DFT results

clean Ru(0001), reaction Hf(NO3)4 → HfN4O12* (with its ring open) at a full inhibitor layer of aniline (bound by aniline → C6H6N* + ½ H2; 1.9 per nm²), 1.57 nm² supercell
functional: r2SCAN+rVV10
remark: not checked against measurements
ΔE_r for forming the adsorbed products from the non-interacting reactants: -5.06 eV

Mo₃Si in Pm3̄n, oxygen trapped by the molybdenum vacancy, oxygen with 1 Si and 2 Mo in its coordination shell
functional: r²SCAN
Bader charge on O: -1.42 e
QTAIM atomic basin volume of O: 10.3 Å3

amorphous HfO₂ surface with an OH density of 6.7 nm⁻², H2 adsorbed on a full inhibitor layer of butanethiol (bound by BuSH + OH* → C4H9S* + H2O; 3.3 per nm²), in-plane cell area 1.19 nm², pressure of the gas 10 Pa
functional: transition-state theory on HSE06-D3(BJ)//r2SCAN+rVV10
remark: r2SCAN+rVV10 missed its lab check on layers' densities and losses; one patch of a glass that a learned potential made
log10 of the equilibrium fractional coverage by the intact molecule at 250 °C, ignoring reactions: -8.2

α-cristobalite SiO2(101) with 4.9 NH2 per nm², band of the N-H stretch of weakly hydrogen-bonded NH2 bonded to Hf and Si (one mode per cell) at the reacting site after the step N-H* + Hf(NEtMe)4 → N-Hf(NEtMe)3* + HNEtMe, 1.6 nm² cell
functional: GGA-PBEsol
remark: such values missed their lab check in r2SCAN+rVV10; one of several forms of this termination; the product may have lower forms
wave number (harmonic): 3085 1/cm